First-principles data

crystal & space group & case & method & remark & result \\
\hline
tetragonal GeSi$_3$ & P-4m2 & neutral interstitial O, cell size N$_{atoms}$ = 32 & PBE0@PBE & - & calculated largest spacing between adjacent energy levels near the Fermi level 1.726 eV; calculated HOMO-LUMO gap 1.726 eV \\
triclinic NbWMo$_2$S$_8$ & P1 & neutral interstitial H, cell size N$_{atoms}$ = 24 & PBE+D3(BJ) & doubtful & density of states within about 0.4 eV of the Fermi energy 0.139 states/eV per atom \\
monoclinic ZrTa$_3$C$_4$(010) surface & P2$_1$/m & d$_{slab}$ = 4.8 Å & PBE & - & vacuum work function 3.95 eV \\
Cs2PtC2 & P-3m1 & (11-20) surface, 5.8 Å film & LAK & - & ionisation energy 1.04 eV \\